First-principles data

Formula	Case	Method	Remark	Segregation energy ΔE_seg from a bulk Mo substitutional site (negative if bound) [eV]
Ga at the Σ13 (510)[001] STGB in bcc Mo	Mo substitutional site, 2.2 Å off the boundary plane, 1 solute/0.76 nm²	r2SCAN	this method missed its lab check	-0.35